Computed values

LaScO3 with the perovskite structure, pseudomorphic (111) layer, equibiaxial strain -2%, crystal symmetry P21/c
functional: GGA-PBEsol
remark: not checked against measurements
lowest non-acoustic phonon frequency at the gamma point (20-atom cell, LO-TO splitting omitted): 93 cm⁻¹
highest optical phonon frequency at q = 0 (20-atom cell, no non-analytical correction): 681 cm⁻¹

a (111) superlattice of perovskite SrTiO3 and LaScO3, 2 and 2 cation planes in turn, stress-free, space group P1
functional: GGA-PBEsol
remark: not checked against measurements
lowest non-acoustic phonon frequency at the gamma point (40-atom cell, LO-TO splitting omitted): 71 cm⁻¹
highest optical phonon frequency at q = 0 (40-atom cell, no non-analytical correction): 763 cm⁻¹

anatase polymorph of TiO2 with 1 O-site vacancy and substitution of 1 Ti by Sr per 8 formula units, relaxed to zero stress, lowest-energy configuration sampled, SG P1
functional: GGA-PBEsol
remark: not checked against measurements; the anatase cell is probably only metastable; the anatase cell is partly reconstructed
lowest non-acoustic phonon frequency at the gamma point (23-atom cell, LO-TO splitting omitted): 68 cm⁻¹
highest optical phonon frequency at q = 0 (23-atom cell, no non-analytical correction): 892 cm⁻¹

anatase TiO2:Ga,Cl (1 Ga replacing Ti, 1 Cl replacing O, 8-formula-unit cell), relaxed to zero stress, lowest-energy configuration sampled, SG P1
functional: GGA-PBEsol
remark: not checked against measurements
lowest non-acoustic phonon frequency at the gamma point (24-atom cell, LO-TO splitting omitted): 46 cm⁻¹
highest optical phonon frequency at q = 0 (24-atom cell, no non-analytical correction): 834 cm⁻¹

Al-doped rutile TiO2 with 2 Al replacing Ti and 1 O vacancy per 8 formula units, most stable configuration found, (001)-oriented film, +2% in-plane biaxial strain, Cm symmetry
functional: GGA-PBEsol
remark: not checked against measurements
lowest non-acoustic phonon frequency at the gamma point (23-atom cell, LO-TO splitting omitted): 90 cm⁻¹
highest optical phonon frequency at q = 0 (23-atom cell, no non-analytical correction): 848 cm⁻¹

BaZrO3 with the perovskite structure, pseudomorphic (110) layer, equibiaxial strain 0%, crystal symmetry P-1
functional: GGA-PBEsol
remark: not checked against measurements; its symmetry isn't settled
lowest non-acoustic phonon frequency at the gamma point (20-atom cell, LO-TO splitting omitted): 12 cm⁻¹
highest optical phonon frequency at q = 0 (20-atom cell, no non-analytical correction): 788 cm⁻¹

coherent rutile TiO2/SiO2 multilayer with periodic (110) stacking, 2 and 1 cation planes in turn, stress-free, space group Cmmm
functional: GGA-PBEsol
remark: not checked against measurements; functionals give different space groups
lowest non-acoustic phonon frequency at the gamma point (36-atom cell, LO-TO splitting omitted): 27 cm⁻¹
highest optical phonon frequency at q = 0 (36-atom cell, no non-analytical correction): 856 cm⁻¹

rutile TiO2 supercell (8 formula units) with 2 In and 2 Ta substituting for Ti atoms, lowest arrangement found, stress-free, space group Ima2
functional: GGA-PBEsol
remark: not checked against measurements
lowest non-acoustic phonon frequency at the gamma point (24-atom cell, LO-TO splitting omitted): 61 cm⁻¹
highest optical phonon frequency at q = 0 (24-atom cell, no non-analytical correction): 818 cm⁻¹

La/Sc co-doped CaTiO3 perovskite (2 La replacing Ca and 2 Sc replacing Ti per 8 f.u.), single stress-free SQS cell, P1
functional: GGA-PBEsol
remark: not checked against measurements
lowest non-acoustic phonon frequency at the gamma point (40-atom cell, LO-TO splitting omitted): 65 cm⁻¹
highest optical phonon frequency at q = 0 (40-atom cell, no non-analytical correction): 770 cm⁻¹

Ga-doped rutile TiO2 with 2 Ga replacing Ti and 1 O vacancy per 8 formula units, lowest-energy configuration found, (001) film under -2% biaxial strain, space group P1
functional: GGA-PBEsol
remark: not checked against measurements
lowest non-acoustic phonon frequency at the gamma point (23-atom cell, LO-TO splitting omitted): 58 cm⁻¹
highest optical phonon frequency at q = 0 (23-atom cell, no non-analytical correction): 840 cm⁻¹

perovskite CaTiO3 with 4 Y for Ca and 4 Al for Ti in 8 formula units, one quasi-random cell, stress-free, space group P1
functional: GGA-PBEsol
remark: not checked against measurements
lowest non-acoustic phonon frequency at the gamma point (40-atom cell, LO-TO splitting omitted): 97 cm⁻¹
highest optical phonon frequency at q = 0 (40-atom cell, no non-analytical correction): 781 cm⁻¹

rutile-structured TiO2, (100) film clamped to the lattice of RuO2, space group Pnn2
functional: GGA-PBEsol
remark: not checked against measurements
lowest non-acoustic phonon frequency at the gamma point (24-atom cell, LO-TO splitting omitted): 72 cm⁻¹
highest optical phonon frequency at q = 0 (24-atom cell, no non-analytical correction): 824 cm⁻¹